crystal & symmetry & case & method & remark & result \\
\hline
AgInTeS & I2$_{1}$2$_{1}$2$_{1}$ & - & HSE & - & calculated minimum vertical gap between the valence and conduction bands 1.16 eV; calculated E$_{g}$ (with SOC) 1.01 eV; D$_{calc}$ 5.44 g/cc; decomposition energy (negative if stable) 32 meV per atom \\
(100) Ba$_{2}$Si$_{5}$N$_{8}$ surface & Pmn2$_{1}$ & - & r2SCAN+rVV10 & - & E$_{vac}$ − E$_{VBM}$ 5.10 eV \\
LiPbI$_{3}$ & P2$_{1}$/m & - & r2SCAN+rVV10 & - & average volume per atom 38.8 Å³ per atom \\
(111) Hg$_{3}$Cd$_{8}$MnTe$_{12}$ surface & P1 & - & r2SCAN+rVV10 & - & E$_{surf}$ 0.43 J/m2 \\
anticotunnite Li$_{2}$O & - & nitrogen dopant on an oxygen site (NO) & r2SCAN, against HSE06's band edges & - & donor level below the CBM 6.11 eV; deepest defect level measured from the nearest band edge 2.66 eV; acceptor ionisation energy (E$_{A}$ − E$_{V}$) 2.66 eV; classical barrier for nonradiative carrier capture 2.69 eV; acceptor PL peak energy 3.62 eV \\
Zr$_{15}$GeO$_{32}$ & P1 & - & r2SCAN0 & - & net magnetization 0.00 μB per atom \\
Cu8Sn & I4/mmm & (110) surface & r²SCAN & - & E$_{surf}$ 1.27 J/m2 \\
(010) Mg$_{3}$Ni$_{3}$MnO$_{8}$ surface & C2/m & - & r2SCAN+U & - & E$_{surf}$ 1.16 J/m2 \\
Cu$_{4}$Te$_{3}$S & Pmn2$_{1}$ & - & HSE & - & calculated bandgap 0.78 eV \\
Ag2In2Te3S & C2 & (110) surface & r2SCAN+rVV10 & - & E$_{surf}$ 0.40 J/m2 \\
(111) Pt$_{5}$Si$_{2}$ surface & C2/c & - & r²SCAN & - & H$_{2}$O adsorption energy ΔE$_{ads}$ in the molecular state from r2SCAN -0.56 eV \\
CaZr63 & Im-3m & - & r²SCAN & - & calculated bandgap 0.00 eV \\
WTe3O12 & P-1 & - & HSE & - & calculated bandgap 3.55 eV \\
Fe$_{3}$Pd$_{4}$Cu & P4/mmm & - & r²SCAN & - & bulk modulus 177 GPa \\
Ca2Al3Si & P6/mmm & - & r²SCAN & - & average volume per atom 23.8 Å³ per atom \\
Ba$_{2}$Co(PO$_{4}$)$_{2}$ & P2$_{1}$/c & - & r2SCAN+U & - & D$_{calc}$ 4.54 g/cc; decomposition energy (negative if stable) 11 meV per atom \\
La5Ge6 & Cmmm & dilute Ga solute & r²SCAN & - & dissolution energy of gallium -0.80 eV; Ga solution enthalpy at saturation -0.10 eV; ΔV$_{rel}$(Ga) -0.6 Å3; heat of solution at saturation minus that from the element 0.69 eV \\
Hf$_{2}$Ta$_{2}$Al$_{3}$ & P6/mmm & - & r²SCAN & - & r2SCAN-calculated fluorine adsorption energy ΔE_F -2.371 eV \\
Sc$_{4}$ZnGa$_{12}$ & Im$\bar{3}$m & - & r²SCAN & - & net magnetization 0.00 μB per atom \\
Mg$_{2}$SnGeN$_{4}$ & Pmn2$_{1}$ & - & r²SCAN & - & effective mass of electrons 0.21 m_e \\
Sr2CrO4 & Immm & - & r2SCAN+U & - & formation energy from the elements -2.80 eV/atom \\
(103) MgBeSn$_{2}$P$_{4}$ surface & I$\bar{4}$ & - & r²SCAN & may be polar & E$_{surf}$ 0.91 J/m2 \\
Cu2CdSnTe4 & I-42m & (102) surface, slab: large & BEEF-vdW, on RPBE's structures & relaxed again to a volume 9% larger than its try's & energy of adsorption E$_{ad}$ of sulfur at the BEEF-vdW level 0.14 eV \\
(21$\bar{3}$1) SmCdGa surface & P$\bar{6}$2m & - & r²SCAN & - & E$_{surf}$ 1.22 J/m2 \\
MgGa$_{2}$Te$_{4}$ & I$\bar{4}$ & - & r2SCAN+rVV10 & - & average volume per atom 31.9 Å³ per atom \\
WRh$_{5}$ & Cmmm & - & r²SCAN & - & net magnetization 0.00 μB per atom \\
(112) NbIrGe surface & Pnma & - & r²SCAN & - & E$_{surf}$ 1.90 J/m2 \\
ScGeO$_{3}$ & P$\bar{3}$1m & - & r²SCAN & - & net magnetization 0.00 μB per atom \\
SrCu2As2 & I4/mmm & (103) surface & RPBE & - & E$_{ad}$ of H using RPBE 0.50 eV; E$_{ad}$ of O using RPBE 0.29 eV; RPBE adsorption energy of H relative to that of O 0.21 eV \\
Al$_{2}$C & P6$_{3}$/mmc & - & r²SCAN & - & calculated bandgap 0.06 eV \\
Be$_{2}$Sn$_{2}$AsP$_{3}$ & C2 & - & r2SCAN+rVV10 & - & D$_{calc}$ 4.33 g/cc; decomposition energy (negative if stable) 2 meV per atom; cohesive energy per atom 3.83 eV/atom \\
Y$_{4}$C$_{7}$ & P2$_{1}$/c & - & r²SCAN & - & bulk modulus 118 GPa \\